First-principles data

crystal	symmetry	case	measured	theory	result
YInN2	Imm2	Ti incorporated on the Y sublattice (site 3 of 4), substitution level 1/8	-	PBE	ΔE_sub 0.83 eV
CaAgAs	P63/mmc	-	-	PBEsol	formation energy -0.76 eV per atom
Bi5SbTe5Se	P3m1	-	-	PBE+D4	average volume per atom 32.4 Å³ per atom
(11-20) ordered CdS0.8Se0.2 surface	R3m	6.2 Å thin film	-	r2SCAN	ionization energy 6.03 eV
ordered Hf0.5Zr0.5S1.5Se0.5	-	P incorporated on the S sublattice (site 1 of 3) in a sheet, 16.7% P doping	-	LDA	z_max − z_min of the atomic positions 3.167 Å; mean distance between the dopant and its 3 nearest neighbours 2.543 Å; change in the in-plane area per atom -1.905 %
ordered InSe0.5S0.5	P3m1	sheet, 3-layer-thick film	-	revPBE+D3(BJ)	calculated Eg (direct) 1.051 eV
tetragonal hafnium(IV) oxide	-	-	HfO2 (phase not stated): band gap 6.0 eV (gate dielectric)	r2SCAN	calculated electronic band gap 5.15 eV
PtSn4	Ccce	(110) surface, 5.6 Å film	-	r2SCAN	mean NN distance 2.683 Å; film thickness t from the outermost nuclear positions 4.671 Å; minimum interatomic distance 2.661 Å